Compound; Space group; Case; Functional; Remark; Result
MgZnO2; Pmc21, no. 26; gold replacing zinc, an ordered alloy; DFT (r2SCAN); -; "minimum Au–O interatomic distance in charge state +2 2.05 Å; Au displacement from the ideal lattice site, charge state +2 0.37 Å; minimum Au–O interatomic distance in charge state 0 2.05 Å; Au displacement from the ideal lattice site, charge state 0 0.56 Å"
bixbyite dysprosia; -; gold replacing dysprosium, on the 24d site with 6 O neighbours at a mean 2.28 Å; hybrid DFT (HSE06); this charge state isn't settled; "minimum Au–O interatomic distance in charge state +3 1.99 Å; Au displacement from the ideal lattice site, charge state +3 0.81 Å"
rhombohedral BTO; R3m, no. 160; gold replacing barium; DD-RSH-CAM; -; "minimum Au–O interatomic distance in charge state +3 1.88 Å; Au displacement from the ideal lattice site, charge state +3 1.03 Å; minimum Au–O interatomic distance in charge state +2 2.04 Å; Au displacement from the ideal lattice site, charge state +2 0.97 Å; minimum Au–O interatomic distance in charge state +1 1.98 Å; Au displacement from the ideal lattice site, charge state +1 1.49 Å"